Compound, Symmetry, Case, Method, Result
GeSi7, P-43m, interstitial Fe, "the study of a defect (r2SCAN, against HSE06's band edges)", ΔE_f of the defect at midgap under optimal growth conditions for its formation 2.47 eV; interstitial formation energy at mid-gap (elemental reference) 1.62 eV
Ge4TeSe3, Pmn21, Si on Se's site, "the study of a defect (r2SCAN+rVV10, against HSE06's band edges)", "ΔE_f of the defect at midgap under optimal growth conditions for its formation 1.57 eV; formation energy of the defect on its preferred site (Fermi level at midgap, most favourable chemical potentials) 1.57 eV"